First-principles data

CoRu3 (P63/mmc) was studied in DFT (r2SCAN), where its modulus of rigidity equals 155 GPa and its Young's modulus equals 395 GPa.
Ti3Se4 (P63/m) was studied in DFT (r2SCAN), where its modulus of rigidity equals 41 GPa and its Young's modulus equals 99 GPa.
KSrP (Pnma) was studied in DFT (r2SCAN), where its modulus of rigidity equals 14 GPa and its Young's modulus equals 36 GPa.
Within DFT (r2SCAN), Ca2BiInO6 (R3) is found to have a modulus of rigidity of 58 GPa and a Young's modulus of 152 GPa.
Within r2SCAN+U, Cu6FeO8 (Fm-3m) is found to have a modulus of rigidity of 39 GPa and a Young's modulus of 108 GPa.
Mg4V2O9 (P-3c1) was studied in r2SCAN+U, where its modulus of rigidity equals 74 GPa and its Young's modulus equals 194 GPa.
Within DFT (r2SCAN), Cu2Al2TeS3 (C2) is found to have a modulus of rigidity of 35 GPa and a Young's modulus of 90 GPa.
Within DFT (r2SCAN), MgSc6Si2Se14 (P3) is found to have a modulus of rigidity of 30 GPa and a Young's modulus of 78 GPa.
Fe3Zn5 (Cmmm) was studied in DFT (r2SCAN), where its modulus of rigidity equals 55 GPa and its Young's modulus equals 144 GPa.
Within DFT (r2SCAN), B2 TiOs (Pm-3m) is found to have a modulus of rigidity of 147 GPa and a Young's modulus of 372 GPa.
Within r2SCAN+U, Ti2V4O9 (P-3c1) is found to have a modulus of rigidity of 96 GPa and a Young's modulus of 250 GPa.
ScFe3B2 (P6/mmm) was studied in DFT (r2SCAN), where its modulus of rigidity equals 94 GPa and its Young's modulus equals 243 GPa.
Within r2SCAN+rVV10, rock-salt BaTe (Fm-3m) is found to have a modulus of rigidity of 18.7 GPa and a Young's modulus of 47 GPa.
Within DFT (r2SCAN), RbAlP (C2/m) is found to have a modulus of rigidity of 21 GPa and a Young's modulus of 52 GPa.
Er2Cu(SeO4)2(TeO3)2 (P-1) was studied in r2SCAN+U, where its modulus of rigidity equals 23 GPa and its Young's modulus equals 59 GPa.
Within DFT (r2SCAN), MgMnTi2O6 (R3) is found to have a modulus of rigidity of 83 GPa and a Young's modulus of 215 GPa.
NaScHfO4 (Pmc21) was studied in DFT (r2SCAN), where its modulus of rigidity equals 74 GPa and its Young's modulus equals 185 GPa.
Co13Ni3 (Amm2) was studied in DFT (r2SCAN), where its modulus of rigidity equals 101 GPa and its Young's modulus equals 265 GPa.
Within DFT (r2SCAN), HfAl4C4 (P-3m1) is found to have a modulus of rigidity of 134.4 GPa and a Young's modulus of 326 GPa.
Li2HgSnSe4 (I-42m) was studied in r2SCAN+rVV10, where its modulus of rigidity equals 14 GPa and its Young's modulus equals 37 GPa.
NaGdCl4 (P-1) was studied in r2SCAN+rVV10, where its modulus of rigidity equals 13 GPa and its Young's modulus equals 34 GPa.
Y3Ag (Pnma) was studied in DFT (r2SCAN), where its modulus of rigidity equals 22 GPa and its Young's modulus equals 58 GPa.
ZrNiH (Cmcm) was studied in DFT (r2SCAN), where its modulus of rigidity equals 40 GPa and its Young's modulus equals 109 GPa.
Ir3Sn7 (Im-3m) was studied in DFT (PBEsol), where its modulus of rigidity equals 72 GPa and its Young's modulus equals 181 GPa.